r2SCAN predicts that HfZr4N5 (space group I4/mmm) (+1.2% isotropic strain within the (001) plane) has an electronic density of states near the Fermi level (within about 0.2 eV) of 0.329 states/eV per atom, a strain energy of 5.999 meV atom⁻¹ and an avg. in-plane stress (+ = tension) of 6.670 GPa.
SevenNet-0 (machine-learned potential) predicts that Hf2Co3Zn (space group P-3m1) has a lowest optical phonon frequency at Γ (imaginary shown as negative) of 30.87 cm^-1.
r2SCAN predicts that Pt5PbGe (space group P4/mmm) has a V/N of 16.9 Å3/atom.
HSE06 gives Cs3RbK2P2 (space group P3m1) a ΔH_f of -0.19 eV per atom.
PBEsol gives Ga7PAs6 (space group R3m) a hole effective mass (harmonic mean over directions) of 0.091 mₑ.
HSE06 predicts that Ti3Ta2AlC2 (space group P3m1) (in the Zr3Ta2AlC2 lattice) has a calculated energy gap of 0.00 eV.
rev-vdW-DF2 predicts that Zr2GeBiTe2 (space group P-4m2) (remark: without LO-TO splitting) has a maximum zone-center phonon frequency (no LO-TO splitting) of 204 cm^-1.
PET-OMAD-S (machine-learned potential) predicts that Mg2Hg2ZnTe5 (space group R3m) (12% unlike-species pairs, R3m ordering) has a V/N of 32.8 Å3/atom.
PBEsol gives beta-Cr2N (space group P-31m) (pressure: 8 GPa) an electronic density of states near the Fermi level (within about 0.2 eV) of 1.009 states/eV per atom.
PET-MAD-S 1.6 (machine-learned potential) predicts that BaSrAu2S2F2 (space group P4mm) has a V/N of 20.1 Å3/atom.
PBEsol gives Ba6TiO8 (space group Fm-3m) (remark: without LO-TO splitting) a maximum zone-center phonon frequency (no LO-TO splitting) of 514 cm^-1.
r2SCAN gives Ba3Ga4Ge2 (space group C2/m) (-0.75% isotropic strain within the (001) plane) a V/N of 27.8 Å3/atom.
HSE12 gives FeCo4Ni8 (space group C2/m) (at 4 GPa) a calculated energy gap of 0.00 eV.
SevenNet-l3i5 (machine-learned potential) predicts that IrCo3Ru (space group R3m) (remark: without LO-TO splitting) has a maximum zone-center phonon frequency (no LO-TO splitting) of 288 cm^-1.
rMS-RPBEl predicts that BaMnAlIn2 (space group P4/mmm) has a V/N of 25.0 Å3/atom.
LDA gives Au3Hg2In3Se8 (space group P-4) a calculated energy gap of 0.00 eV.
OFR2 predicts that In2PbMo2O8 (space group R-3m) has an effective mass of electrons of 1.71 mₑ.
MACE-MPA-0 (machine-learned potential) gives Mg2AlO4 (space group I4/mmm) a V/N of 10.2 Å3/atom.
HSE06 predicts that Sr5O4Se (space group C2/m) has a mean distance between the oxygen site and the 6 closest atoms of 2.671 Å.
PBEsol+U predicts that BaMnOsO6 (space group P312) (-1.5% isotropic strain within the (0001) plane) has a largest atomic spin magnetic moment of 3.021 Bohr magnetons.
AM05 gives NbSn2 (space group P6422) an electronic density of states near the Fermi level (within about 0.2 eV) of 0.574 states/eV per atom.
r2SCAN predicts that Pd5Ag2S (space group I4mm) has a lowest optical phonon frequency at Γ (imaginary shown as negative) of 54.54 cm^-1.
vdW-DF2 gives AlBNP (space group C2/m) (pressure: 5 GPa) a hole effective mass (harmonic mean over directions) of 0.950 mₑ.
B3PW91 gives Sb2STe2 (space group P2/m) (+2% uniaxial deformation along [010], cell otherwise fixed) an absorption edge at α = 10 μm⁻¹ of 1.505 eV, a reflectivity R(λ = 589 nm) of 59.95 %, a 589 nm refractive index of 6.226, an Im(ñ) at 589 nm of 3.158, a 193 nm refractive index of 0.997 and an Im(ñ) at 193 nm of 1.790.